Formula  Symmetry  Case  Method  Remark  Result
O vacancy in amorphous In–Ga–Zn–O with a cation ratio In:Ga:Zn of 2:3:1  -  174-atom cell, configuration 8, Fermi energy at the conduction band edge, ½O2 reference  HSE  a learned potential made the glass; not checked against measurements; corrected for the glass's own relaxation  ΔE_f of the most stable configuration among the sites, q = +2 2.19 eV
Ti(NMe2)4 adsorbed on bare anatase TiO2(101)  -  intact molecule, surface coverage 0.52 nm^-2  HSE06-D3//r2SCAN+rVV10  not checked against measurements; partly dissociated, with a bond stretched by over 18%; at best metastable, as a reacted form is lower in r2SCAN+rVV10  adsorption energy E_ads (negative = exothermic) -2.25 eV
gas-phase reaction Ti(NiPr2)(OMe)3 → Ti(NHiPr)(OMe)3 + propene  -  -  CCSD(T)//PBE0-D3(BJ)  not checked against measurements  reaction enthalpy at 298 K 75.8 kJ mol⁻¹
surface reaction NH3(ads) + O(ads) → NH2(ads) + OH(ads) on Al/Co-terminated CoAl(110)  -  -  harmonic transition-state theory on r2SCAN+rVV10//rev-vdW-DF2  the same calculation in rev-vdW-DF2 missed its lab check on barriers; the slab's lower magnetic state isn't used  log₁₀(k_−1/s⁻¹), reverse step, per site with θ = 1 for each reacting adsorbate, T = 300 °C 7.1
HfZrO4  P-1  Ge on Hf's site, an ordered alloy, with the pure elements as reservoirs  rev-vdW-DF2 with HSE06 band edges  not checked against measurements  defect formation energy with E_F halfway between the VBM and CBM 6.81 eV; thermodynamically stable charge state at E_F = E_VBM + E_g/2 0.00 e
loss of F⁻ from gaseous CF2I2⁻ to give CFI2  -  -  ωB97M-V//ωB97X-D3(BJ)  not checked against measurements  D(0 K) 3.12 eV
indium zinc oxide (amorphous, 1 In per 1 Zn)  -  O atom (bonded to 4 In at 2.10 to 2.31 Å), non-defective cell, melt-quench realization 3  r2SCAN with semicore states  such values missed their lab check; a learned potential made the glass  ¹⁷O QCC (C_Q) 5.70 MHz
β-Si3N4(0001) terminated with 6.0 NH2/nm² and 6.0 NH/nm²  -  etch step (*N)2SiF2 + Cl2(g) → (*N)SiClF2 + *NCl (Cl2 breaking the Si-N back bond; once the site has reacted with 1 HF; the site also has a dative bond to *NH2), 1.50 nm² supercell  transition-state theory on rev-vdW-DF2//r2SCAN+rVV10  r2SCAN+rVV10 missed its lab check on barriers; a higher saddle may lie on the way; a lower path may exist  log10 of the reaction rate per free site (s⁻¹) from the gas at 1 Torr and 25 °C -13.0; log10 of the reaction rate per free site (s⁻¹) from the gas at 1 Torr and 250 °C -6.5; log10 of the reaction rate per free site (s⁻¹) from the gas at 1 Torr and 600 °C -2.9; log10 of the surface reaction rate constant in s⁻¹ at 25 °C, from the adsorbed state -11.7; log10 of the surface reaction rate constant in s⁻¹ at 250 °C, from the adsorbed state -1.3; log10 of the surface reaction rate constant in s⁻¹ at 600 °C, from the adsorbed state 4.2
gaseous Re(O)Me  -  name: methyloxorhenium  B2GP-PLYP-D3(BJ)//ωB97X-D3(BJ)  -  electronic energy difference E(quintet) − E(triplet) 0.30 eV
splitting of surface-bound CH3C(CH)CH3 into surface-bound CH3C(C)CH3 and one hydrogen adatom on the (001) face of beta-Mo2N terminated by molybdenum and nitrogen  -  -  rev-vdW-DF2  this method missed its lab check  activation barrier relative to the adsorbed reactant 0.19 eV
GaAs  -  vacancy-mediated P diffusion on the As sublattice, path: the lowest for long-range travel, charge +1  GGA-PBEsol  a rival form or path lies close; the same calculation in r2SCAN missed its lab check  volume of migration, defined as +∂E_m/∂p 5.4 Å3; dE_m/dε for in-plane biaxial strain, (001) plane (ε > 0 in tension, min. over orientations) -129 meV/%; biaxial strain sensitivity of the activation energy for migration, (001) plane, tension positive, signed maximum over orientations 181 meV/%; minimum strain derivative of the migration barrier over orientations, uniaxial stress along [110] (tensile strain positive) -84 meV/%; upper limit over orientations of the slope of hopping barrier versus tensile strain, uniaxial loading along [110] 106 meV/%
tetragonal Hf0.5Zr0.5O2:Ge (P42/nmc, Ge at 18.8% of cations)  -  zero pressure, one Hf13Zr13Ge6O64 SQS  r2SCAN+rVV10  not checked against measurements; the tetragonal cell is distorted, and is tetragonal only on average  pseudocubic lattice parameter, shortest axis 4.992 Å; intermediate axis length of the pseudocubic unit cell 5.032 Å; pseudocubic long-axis length 5.257 Å
the reaction CCHCHCCHC* → CCHCHC* + CHC* on Rh(111) precovered with 4.0 N per nm²  -  1.01 nm² cell  harmonic transition-state theory on rev-vdW-DF2  this method missed its lab check on clean surfaces' barriers; the layer rearranges into a higher form than its reference, and a lower one may exist  log10 of the forward rate constant in s⁻¹ at 200 °C -2.4; log10 of the forward rate constant in s⁻¹ at 300 °C 0.5; log10 of the forward rate constant in s⁻¹ at 400 °C 2.5
an isolated pair of neutral Se and Ir atoms  -  lowest electronic state found, head-on collision, by centre-of-mass energy  scalar-relativistic LDA  not checked against measurements; lacks spin-orbit coupling, which matters here  r_min at 1 eV 1.670 Å; r_min at 3 eV 1.629 Å; r_min at 10 eV 1.526 Å; r_min at 30 eV 1.367 Å; r_min at 100 eV 1.143 Å
reaction RuF* + H* → Ru* + HF* on Ru/Si-terminated CsCl-type RuSi(110)  -  -  RPBE//rev-vdW-DF2  this method puts whole depositions too far uphill  reaction energy E_rxn, non-interacting separate adsorbates 0.82 eV
hexagonal Zr  P63/mmc  1/3[-12-10](10-10) slip, ε_zz = −3% (z ∥ plane normal), enthalpy at the corresponding fixed σ_zz  PBEsol on r2SCAN geometries  not checked against measurements  unstable SFE with out-of-plane relaxation only 267 mJ/m²
interstitial H near the interface of pseudomorphic Si on Si0.75Ge0.25(001)  -  8.2 Å deep in Si0.75Ge0.25 from interface 1, bonded to 2 Si in the +1 charge state and to 1 Si in the -1 state  HSE  one site in one model; this method missed its lab check; includes rebonding  mass-weighted structural difference between the equilibrium geometries in charge states +1 and -1 5.4 amu^½ Å
Ni(cyclo[CCHCHCHCH])(NO)* dissociation on Si-terminated NiSi2(111) (forming Ni(NO)* + cyclo[CCHCHCHCH]*)  -  -  r2SCAN+rVV10//rev-vdW-DF2  this method puts whole depositions too far uphill  reaction energy E_rxn, non-interacting separate adsorbates 0.44 eV
Ti(CH3)Cl2 + HCl abstraction channel of the gas-phase H + Ti(CH3)Cl3 reaction  -  -  r2SCAN-D4//ωB97X-D3(BJ)  the same calculation in ωB97M-V missed its lab check on transition metals' reaction enthalpies  enthalpy of reaction at 298 K 7.5 kJ mol⁻¹
rhombohedral ZnInGaO4  R3m  Cd on the In site, chemical potentials referenced to the elemental phases  rev-vdW-DF2 with HSE06 band edges  not checked against measurements  defect formation energy with E_F halfway between the VBM and CBM 2.61 eV; thermodynamically stable charge state at E_F = E_VBM + E_g/2 -1 e
Sr-site-substituted SrTiO3 in the perovskite structure (1 Ba per 4 f.u.)  -  (001) film at 0% biaxial strain, space group Pm, pseudocubic axes a ≤ b, single domain at 0 K and fixed strain  r2SCAN+rVV10 with PBEsol's Born charges and ε∞  this method missed its lab check; functionals disagree over twofold along one direction; for one orientation of the dopants; the cell is polar, so this may be a frozen ferroelectric's response; omits the quantum motion that keeps real SrTiO3 non-polar  static relative permittivity ε_r (lowest principal value) 114; middle eigenvalue of the static dielectric tensor 247; static dielectric constant ε_s (largest principal component) 285
lone tin atom on a free-standing one-layer 1H-MoSe2 membrane with one vacant Se column (two Se atoms missing)  -  -  RPBE on r2SCAN+rVV10 geometries  not checked against measurements  barrier to cross the sheet from its landing position 2.73 eV
F substituting for one Ti atom at a depth of 1.1 Å in Si/Ti-terminated Ti5Si3(0001)  -  fluorine relaxes away from the ideal site  rev-vdW-DF2  this method missed its lab check on pure metals; a whole plane shifted sideways, so it may depend on the slab's size; metastable, as the impurity lies over 1 eV lower away from the site  E_f(F_Ti) vs. HF(g) − 0.5 H2(g) and solid Ti 1.25 eV; energy change on moving the impurity to this site from an equivalent site 3.8 Å below the surface -2.16 eV
gaseous IrF2  -  name: iridium difluoride  binary-encounter-Bethe (BEB) theory on Hartree-Fock orbitals with an ωB97M-V threshold  not checked against measurements; Hartree-Fock's electronic state may differ from DFT's  maximum total EI cross section 6.85 Å²; electron ionization (EI) cross-section peak energy 100 eV
SiBr4 adsorbate on a bare silicon (100) substrate, p(2×2) buckled-dimer surface  -  intact molecule, surface coverage 0.85 nm^-2  RPBE-D3//r2SCAN+rVV10  the same calculation in r2SCAN+rVV10 missed its lab check; at best metastable, as a reacted form is lower in r2SCAN+rVV10  adsorption energy E_ads (negative = exothermic) -0.50 eV
surface reaction between RuF5* and BH2* giving RuF4* and BH2F* on ruthenium (0001)  -  -  harmonic transition-state theory on optB88-vdW//rev-vdW-DF2  the same calculation in rev-vdW-DF2 missed its lab check on barriers; further bonds break past the saddle  log10 of the forward rate constant in s⁻¹ at 200 °C, per site at unit coverages 8.3; log10 of the forward rate constant in s⁻¹ at 300 °C, per site at unit coverages 9.0; log10 of the forward rate constant in s⁻¹ at 400 °C, per site at unit coverages 9.6
tetragonal GeSi3  P-4m2  La on the Si site, ordered alloy, Wyckoff position 2g with 2 Si and 2 Ge neighbors at an average distance of 2.38 Å, chemical potentials of the pure elements  rev-vdW-DF2 with HSE06 band edges  not converged with the cell's size; not checked against measurements  defect formation energy with E_F halfway between the VBM and CBM 2.07 eV; thermodynamically stable charge state at E_F = E_VBM + E_g/2 -1 e
amorphous HfO2 with 6.7 OH/nm²  -  reaction C6H11O* + H2 → C6H12O + H* at a full inhibitor layer of 3-hexyne (bound by hexyne + H* → C6H11*; 2.5 per nm²), surface cell area 1.19 nm²  ωB97M-V//r2SCAN+rVV10  r2SCAN+rVV10 missed its lab check on layers' densities and losses; one patch of a glass that a learned potential made; the reference surface relaxed to a lower form  ΔE_rxn (separated reactants → adsorbed products) 1.11 eV; energy of the separated products relative to the separated reactants 2.22 eV; E_des of the gaseous product 1.11 eV
SiOF(OH)(g) dissociating to SiOF(g) and OH(g)  -  -  r2SCAN-D4//ωB97X-D3(BJ)  not checked against measurements  energy required to break the bond at T = 0 K 5.11 eV
amorphous SiO2 with 4.1 OH/nm²  -  bis(cyclopentadienyl)ruthenium adsorbed on a full inhibitor layer of (dimethylamino)trimethylsilane (bound by SiMe3(NMe2) + H* → SiC3H9* + C2H7N; 2.8 per nm²), less one molecule per cell,, cell footprint 1.45 nm², gas pressure set to 10 Pa  transition-state theory on ωB97M-V//r2SCAN+rVV10  not checked against measurements; one patch of a glass that a learned potential made; the slab has a lower form; with estimated vibrations  log10 of the equilibrium fractional coverage of the molecular (non-dissociated) precursor state at 250 °C, ignoring its reactions -5.8
cubic Mo  Im-3m  iron on the molybdenum sublattice at the γ_us configuration for (112) slip by 1/2[11-1]  r²SCAN  not checked against measurements  E_seg at the site nearest the fault plane, negative for binding -0.425 eV
substitutional Mo at the Si site 4.2 Å below the Si-terminated (011) surface of MnP-type RhSi  -  cell edges b₀ < a₀ < c₀  BEEF-vdW on rescaled rev-vdW-DF2 geometries  the same calculation in rev-vdW-DF2 missed its lab check on pure metals; a whole plane shifted sideways, so it may depend on the slab's size  Mo_Si defect formation energy with chemical potentials from solid Mo and solid Si 3.40 eV